DFT results

| Formula | Space group | System | Theory | Remark | Result |
|---|---|---|---|---|---|
| Ca3Nb2O9Sr | P-3m1 | - | hybrid DFT (HSE06) | - | CBM effective mass 0.68 m_0 |
| AgInSr6 | I4/mmm | -0.75% uniaxial strain along [110] | DFT (r2SCAN) | - | DOS within ~0.2 eV of EF 0.968 states/eV per atom; strain energy per atom 0.237 meV/atom; uniaxial stress (+ tensile, − compressive) -0.173 GPa |
| CoNi2PtSi4 | I4mm | - | hybrid DFT (HSE06) | - | calculated Eg 0.00 eV |
| Rh3Ru5 | P2/m | - | DFT (r2SCAN) | - | atomic volume 13.6 Å3/atom |
| GaO3Y | P4mm | - | vdW-DF | - | CBM effective mass 0.35 m_0 |
| Cl2HY | P63/mmc | +1% uniaxial strain along [1-100] | PET-MAD-S 1.6+D3(BJ) (machine-learned potential) | - | atomic volume 19.8 Å3/atom |
| Ni6InSb | P4/mmm | - | DFT (PBEsol) | - | ΔEf -0.15 eV per atom |
| MnCdAl2 | I4/mmm | - | DFT (LDA) | not the ground state | B0 129 GPa |
| AgNiSi2Zr | I-4m2 | - | DFT (PBEsol) | - | atomic volume 14.9 Å3/atom |
| CO2 | Pbcn | -1.5% biaxial strain in the (100) plane | rVV10 | - | calculated lowest direct bandgap 6.274 eV |
| Cu2H3O10RbS2 | C2/m | on the lattice of KH3Cu2S2O10 | DFT (PBEsol) | - | directional harmonic mean hole mass ⟨1/mh*⟩⁻¹ 3.583 m_0; maximum local spin moment 0.651 Bohr magnetons |
| CaFeRaS6Sr | F-43m | spins ferromagnetic | DFT (r2SCAN) | - | net magnetic moment μ 0.36 μ_B/atom |
| OsPdSc2 | P4/mmm | on the lattice of Sc2OsNi | HSEsol | - | C33 323.7 GPa; C44 77.75 GPa; Poisson's ratio (Hill) 0.305; vL (polycrystal) 5.566 km/s; speed of sound (shear waves, polycrystal) 2.950 km/s; Debye temperature derived from elastic moduli 392.3 K |
| RuMo4Ni | P3m1 | at 10 GPa | DFT (PBEsol) | - | DOS within ~0.2 eV of EF 0.929 states/eV per atom |
| Fr4HgP2 | R-3m | - | r2SCAN+SOC | - | calculated lowest direct bandgap 0.845 eV |
| CaLaAuCd | F-43m | - | DFT (r2SCAN) | - | atomic volume 26.9 Å3/atom |